Computed values

Sn3In2Mg3 [C2]
functional: r2SCAN meta-GGA
imaginary part of the dielectric constant due to interband transitions at 0.5 eV: 161
imaginary part of the dielectric constant due to interband transitions at 0.75 eV: 123
imaginary part of the dielectric constant due to interband transitions at 1 eV: 85
imaginary part of the dielectric constant due to interband transitions at 1.25 eV: 63
imaginary part of the dielectric constant due to interband transitions at 1.5 eV: 44
imaginary part of the dielectric constant due to interband transitions at 2 eV: 25

Zr4ScAs5 [Immm]
functional: r2SCAN meta-GGA
imaginary part of the dielectric constant due to interband transitions at 0.5 eV: 50
imaginary part of the dielectric constant due to interband transitions at 0.75 eV: 17
imaginary part of the dielectric constant due to interband transitions at 1 eV: 11
imaginary part of the dielectric constant due to interband transitions at 1.25 eV: 8.5
imaginary part of the dielectric constant due to interband transitions at 1.5 eV: 8.2
imaginary part of the dielectric constant due to interband transitions at 2 eV: 9.1